The reaction O-H* + MoF6 → O-MoF5* + HF (with that O pulled off the surface) on hydroxyl-covered (-111) face of monoclinic-phase HfO2 with 2.3 singly coordinated and 2.3 bridging OH species per nm² (cell footprint 1.31 nm²) was studied in optB88-vdW//r2SCAN+rVV10 (remark: not checked against measurements), where its reaction energy between isolated reactants and isolated products equals -2.38 eV.
The reaction Ru(tmm)(CO)3 → Ru(tmm)(CO)2* + CO* (Ru(tmm)(CO)3 = tricarbonyl(trimethylenemethane)ruthenium) at a full inhibitor layer of imidazole (bound by imidazole → C3H3N2* + ½ H2; 6.1 per nm²) on clean Cu(111) surface (cell footprint 1.48 nm²) was studied in r2SCAN+rVV10 (remark: not checked against measurements; a product has no bond to the surface, and might desorb; a surface atom is drawn up, over an unknown barrier), where its adsorbed-product state energy with respect to the isolated reactants equals 1.56 eV.
The reaction RuO4 → RuO3* + O* at a full inhibitor layer of butanoic acid (bound by nPrCOOH → C4H7O2* + ½ H2; 6.3 per nm²) on clean Ru(0001) surface (cell footprint 1.57 nm²) was studied in optB88-vdW//r2SCAN+rVV10 (remark: not checked against measurements; the inhibitors move aside, over an unknown barrier), where its adsorbed-product state energy with respect to the isolated reactants equals -2.74 eV.
Within rev-vdW-DF2//r2SCAN+rVV10, the reaction O-[C3H9Si]* + Ta(NtBu)(NMe2)3 → O-Ta(NtBu)(NMe2)2* + [C3H9Si]NMe2 (Ta(NtBu)(NMe2)3 = (tert-butylimido)tris(dimethylamido)tantalum) at a full inhibitor layer of (dimethylamino)trimethylsilane (bound by SiMe3(NMe2) + H* → SiC3H9* + C2H7N; 2.8 per nm²), less one molecule per cell, on amorphous SiO2 with 4.1 OH per nm² (1.45 nm² cell) (remark: not checked against measurements; one patch of a glass that a learned potential made; the slab has a lower form) is found to have an adsorbed-product state energy with respect to the isolated reactants of 0.98 eV and a reaction energy between isolated reactants and isolated products of 0.29 eV.